Calculations on the (10-10) surface of LiCaP (space group P-62m) (6.0 Å film) with GGA-PBEsol yield an average nearest-neighbor distance ⟨dNN⟩ of 2.636 angstrom, a separation of the film's two opposite outermost atomic planes of 4.942 angstrom and a minimum interatomic distance of 2.577 angstrom.

Calculations on the (010) Co3Al4 surface (space group #8) (5.4 Å film) with GGA-PBEsol yield an average nearest-neighbor distance ⟨dNN⟩ of 2.334 angstrom, a separation of the film's two opposite outermost atomic planes of 4.257 angstrom and a minimum interatomic distance of 2.266 angstrom.

Calculations on the (100) ferroelectric orthorhombic zirconium(IV) oxide surface (10.5 Å film) with GGA-PBEsol yield an average nearest-neighbor distance ⟨dNN⟩ of 2.027 angstrom, a separation of the film's two opposite outermost atomic planes of 9.787 angstrom and a minimum interatomic distance of 2.016 angstrom.

Calculations on the (10-10) surface of NiCu2Al3 (space group P-3m1) (3.6 Å film) with GGA-PBEsol yield an average nearest-neighbor distance ⟨dNN⟩ of 2.438 angstrom, a separation of the film's two opposite outermost atomic planes of 2.329 angstrom and a minimum interatomic distance of 2.399 angstrom.

Calculations on the (001) Cr2VAs2I2 surface (space group #12) (12.2 Å film) with GGA-PBEsol yield an average nearest-neighbor distance ⟨dNN⟩ of 2.550 angstrom, a separation of the film's two opposite outermost atomic planes of 9.831 angstrom and a minimum interatomic distance of 2.442 angstrom.

Calculations on the (100) SrCoNiAs2 surface (space group #119) (4.0 Å film) with GGA-PBE yield an average nearest-neighbor distance ⟨dNN⟩ of 2.421 angstrom, a separation of the film's two opposite outermost atomic planes of 3.265 angstrom and a minimum interatomic distance of 2.241 angstrom.

Calculations on an atomically thin sheet of SbGaSe2Te (space group #8) (1 layer) with PBE+D3(BJ) yield an average nearest-neighbor distance ⟨dNN⟩ of 2.544 angstrom, a thickness excluding van der Waals radii of 7.827 angstrom, a cell parameter a of 4.065 angstrom and a lattice constant b of 6.626 angstrom.

Calculations on the (11-20) surface of In3PAs2 (space group P3m1) (4.3 Å film) with GGA-PBE yield an average nearest-neighbor distance ⟨dNN⟩ of 2.574 angstrom, a separation of the film's two opposite outermost atomic planes of 2.814 angstrom and a minimum interatomic distance of 2.514 angstrom.

Calculations on the (10-10) Hf2TiC3 surface (space group #164) (5.5 Å film) with GGA-PBEsol yield an average nearest-neighbor distance ⟨dNN⟩ of 2.075 angstrom, a separation of the film's two opposite outermost atomic planes of 4.190 angstrom and a minimum interatomic distance of 1.991 angstrom.

With r²SCAN, we obtain for the (110) R-diniobium pentoxide surface (3.7 Å film) an average nearest-neighbor distance ⟨dNN⟩ of 1.837 angstrom, a separation of the film's two opposite outermost atomic planes of 2.348 angstrom and a minimum interatomic distance of 1.810 angstrom.

Calculations on the (001) facet of elemental iron (Fe) (space group #225) (10.3 Å film) with GGA-PBEsol (remark: doubtful) yield an average nearest-neighbor distance ⟨dNN⟩ of 2.339 angstrom, a separation of the film's two opposite outermost atomic planes of 8.385 angstrom and a minimum interatomic distance of 2.330 angstrom.

Calculations on the (11-20) surface of Mn2SbBi (space group P-6m2) (4.2 Å film) with GGA-PBE yield an average nearest-neighbor distance ⟨dNN⟩ of 2.674 angstrom, a separation of the film's two opposite outermost atomic planes of 2.973 angstrom and a minimum interatomic distance of 2.648 angstrom.

Calculations on the (001) HfTi2N3 surface (space group #71) (13.9 Å film) with GGA-PBE yield an average nearest-neighbor distance ⟨dNN⟩ of 2.120 angstrom, a separation of the film's two opposite outermost atomic planes of 12.30 angstrom and a minimum interatomic distance of 2.028 angstrom.

With rev-vdW-DF2, we obtain for an atomically thin sheet of SnSb2Te4 (space group #166) (1 layer) an average nearest-neighbor distance ⟨dNN⟩ of 3.069 angstrom, a thickness excluding van der Waals radii of 11.16 angstrom and a cell parameter a of 4.334 angstrom.

Calculations on the (0001) surface of hexagonal La2O3 (space group P-3m1) (12.4 Å film) with GGA-PBE yield an average nearest-neighbor distance ⟨dNN⟩ of 2.438 angstrom, a separation of the film's two opposite outermost atomic planes of 10.48 angstrom and a minimum interatomic distance of 2.357 angstrom.

With PBE+D3(BJ), we obtain for an atomically thin sheet of CuAlAsI (space group #160) (2 layers) an average nearest-neighbor distance ⟨dNN⟩ of 2.499 angstrom, a thickness excluding van der Waals radii of 11.14 angstrom and an avg. interlayer spacing of 6.974 angstrom.